{"compound": "amorphous gallium-zinc oxide (2:1 Ga:Zn)", "system": "O atom (bonded to 2 Ga and 1 Zn at 1.82 to 1.95 Å), defect-free quenched configuration #6", "method": "r2SCAN with semicore states", "remark": "such values missed their lab check; a learned potential made the glass", "¹⁷O quadrupole coupling constant (C_Q) [MHz]": 4.86}
{"compound": "the second intermediate in the aqueous cleavage of the Si-Ge bond of Si(OH)3-GeH3 (a cluster model of SiGe) by acid hydrolysis with H3O⁺", "system": "3 further explicit waters, etchant at 1 mol/L, associative path; at this point: with the bond broken and a new group on the center", "method": "ωB97M-V/SMD//B3LYP-D4", "IAO charge on the central Si atom [e]": 1.98, "IAO-derived partial atomic charge on the Ge being displaced [e]": -0.33}